Calculated properties

loss of O⁻ from CrOBr$_{2}$ on gas-phase electron attachment to leave neutral CrBr$_{2}$ / B2GP-PLYP-D3(BJ)//ωB97X-D3(BJ) (remark: not checked against measurements; spin-contaminated) / reaction threshold energy from thermochemistry at 0 K 3.50 eV
bixbyite In$_{2}$O$_{3}$, Mo at the In position (MoIn), most favourable atomic arrangement for each defect charge / DD-r2SCAN (remark: not checked against measurements) / lowest of the three principal elastic dipole components, charge +3, Fermi level pinned to the VBM (positive = lattice dilation) 0.1 eV / second-largest principal value of the elastic dipole tensor P$_{ij}$ at q = +3 with the Fermi level at the valence band edge (positive sign for expansion) 0.4 eV / largest principal value of the elastic dipole tensor in charge state +3 with the Fermi level at the VBM (positive for lattice expansion) 2.3 eV
isolated Mg atom on free-standing monolayer h-BN with a tetravacancy (one N and its 3 neighbours removed) whose 6 rim sites are occupied by O / rev-vdW-DF2 on r2SCAN+rVV10 geometries (remark: the same calculation in r2SCAN+rVV10 missed its lab check; the saddle is unconfirmed) / energy of the transition state for crossing the sheet, with the free atom as zero 0.72 eV / energy of the penetration transition state referenced to the adatom on the pristine sheet 0.87 eV
reaction CHNC(CH3)NC* + O* → CNC(CH3)NC* + OH* on the Ru(10-15) surface / rev-vdW-DF2 / C–H distance in the transition state, breaking bond 1.42 Å / H–O distance in the transition state, forming bond 1.35 Å / modulus of the imaginary harmonic frequency of the transition structure on a rigid slab 1533 cm-1 / q$_{ads}$(TS), net Bader charge -1.69 e / E$_{ZPE}$(TS) − E$_{ZPE}$(IS) -0.16 eV